Computed values

compound, space group, case, functional, calculated band gap [eV], lab value
(11-20) GaInO3 surface, R3c, 10.5 Å thin film, DFT-PBE, 1.48, "bulk GaInO3 (β-Ga2O3 type, C2/m): band gap = 3.3 eV (approximate)"
Cd2SrBaAs4O14, P1, -, DFT-PBEsol, 2.52, -
Al5GaTi6, C2/m, -, DFT-PBEsol, 0.00, -
SnSiC2, P-6m2, -, r²SCAN+rVV10, 0.71, -
Sn2Si3Ge5, Imm2, -, DFT (LDA), 0.30, -
(110) InSr2PO6 surface, Fm-3m, 10.9 Å thin film, HSE06@PBE, 1.82, -
(11-20) ZnHgMg2Te4 surface, R3m, 6.9 Å thin film, DFT-PBE, 1.58, -
zirconia (ZrO2), -, "(100) thin film, thickness ≈ 10 Å, S substituted for the outermost O", DFT-PBEsol, 1.32, -